Computed values

MoO2I2* on tetragonal MoSi2(110) (Mo/Si termination) by rev-vdW-DF2 -> largest Mo-O bond length inside the adsorbate 1.91 Å